Formula; Space group; Functional; Static dielectric constant
HAlO2; Pmn21; PBE+D3(BJ); 10.3